Task: estimate the DFT (LDA) result for Ag3NbS3Se (R3m) (remark: doubtful).
Answer: CBM effective mass 0.61 m0

Q: What does SCAN give for WTiSSe3 (P3m1, No. 156) (remark: doubtful: it includes the strain energy of another functional's geometry)?
A: The ΔHf is -0.88 eV atom⁻¹.

Q: What does PBEsol+D3 give for Au2BaSiS3Se (P1, No. 1) (remark: doubtful: it includes the strain energy of another functional's geometry)?
A: The ΔHf is -0.85 eV atom⁻¹.

Task: estimate the MACE-MPA-0 (machine-learned potential) result for Cu4CdCaO6 (Pmm2, No. 25).
Answer: B0 72 GPa